| Crystal | Theory | Remark | Highest-frequency Γ mode without LO–TO splitting [1/cm] |
|---|---|---|---|
| tetragonal TaNi3 | DFT-PBEsol | without LO-TO splitting | 254 |